First-principles data

cubic ordered In₀.₁₂₅Ga₀.₈₇₅Sb(110) [F-43m, No. 216] by r2SCAN+rVV10 -> semilocal electron affinity 4.15 eV, semilocal ionisation energy 4.61 eV
tetragonal ordered Ta₁.₅Nb₀.₅Se [P4mm, No. 99] by vdW-DF-cx -> formation energy -0.51 eV/atom